crystal & symmetry & theory & shear modulus G [GPa] & Young's modulus (Y) [GPa] & measured \\
\hline
triclinic O$_{8}$TiV$_{3}$ & P1 & r2SCAN+U & 62 & 166 & - \\
monoclinic NTi$_{9}$ & C2/m & r²SCAN & 64 & 165 & - \\
orthorhombic B$_{2}$CoMn$_{4}$Si & Amm2 & r²SCAN & 100 & 245 & - \\
cubic C$_{3}$Mn$_{4}$N & P-43m & r²SCAN & 62 & 163 & - \\
hexagonal Mn$_{3}$Nb$_{3}$Si$_{2}$Zn & P-6 & r²SCAN & 92 & 231 & - \\
tetragonal AgAs$_{4}$InSn$_{2}$ & I-4 & r2SCAN+rVV10 & 25 & 65 & - \\
rocksalt BaSe & - & r2SCAN+rVV10 & 24 & 59 & - \\
Nb3Cu & Pm-3n & r²SCAN & 71 & 188 & - \\
cubic BaPd$_{4}$Sn$_{12}$ & Im-3 & r²SCAN & 13 & 38 & - \\
rocksalt AgBr & Fm-3m & r²SCAN & 10 & 28 & shear modulus 8.7 GPa (isotropic-solid value), Young's modulus 24.7 GPa \\
CsK3CdAsP & R3m & r²SCAN & 6 & 17 & - \\
Cu12Si12O37 & P1 & r2SCAN+U & 36 & 95 & - \\
tetragonal Co$_{4}$Cr$_{4}$Ga$_{3}$ & I4/mmm & r²SCAN & 102 & 253 & - \\
triclinic K$_{8}$O$_{9}$Pb$_{2}$ & P1 & r²SCAN & 14 & 37 & - \\
tetragonal BaCuO$_{5}$Sm$_{2}$ & P4/mbm & r²SCAN & 71 & 181 & - \\
CuBeO2 & Pna21 & r2SCAN+U & 81 & 211 & - \\
hexagonal Fe$_{3}$In$_{3}$MnO$_{12}$Rh & P6$_{3}$/mmc & r2SCAN+U & 78 & 206 & - \\
hexagonal AsCoFe & P-62m & r²SCAN & 74 & 193 & - \\
rhombohedral F$_{15}$FeMn$_{2}$Re$_{2}$ & R3c & r2SCAN+U & 21 & 48 & - \\
rhombohedral Co$_{3}$Cu$_{8}$Ni$_{2}$ & R-3m & r²SCAN & 65 & 174 & - \\
monoclinic Nb$_{3}$Te$_{4}$Ti$_{2}$ & C2/m & r²SCAN & 47 & 117 & - \\
Hf9Zn7 & Pm-3m & r²SCAN & 47 & 124 & - \\
triclinic B$_{4}$Ba$_{3}$F$_{22}$Si & P1 & r²SCAN & 16 & 43 & - \\
tetragonal GaHMn$_{4}$Ti$_{3}$ & P4/mmm & r²SCAN & 63 & 150 & - \\
CaSc2S4 & Cmcm & r²SCAN & 42.8 & 109 & - \\
CuFe2S4 & R3m & r²SCAN & 53 & 137 & - \\
monoclinic Fe$_{3}$O$_{4}$(OH)·2H$_{2}$O & Cc & r2SCAN+U+rVV10 & 56 & 144 & - \\
hexagonal CMoRe & P6$_{3}$mc & r²SCAN & 153 & 401 & - \\
rhombohedral SSb$_{4}$Tl$_{2}$ & R-3m & r2SCAN+rVV10 & 19 & 46 & - \\
MgGeN2 & R-3m & r²SCAN & 163 & 388 & - \\
KNiO2 & C2/c & r2SCAN+U & 13 & 36 & - \\
monoclinic ClMnO & P2$_{1}$/m & r2SCAN+rVV10 & 25 & 61 & - \\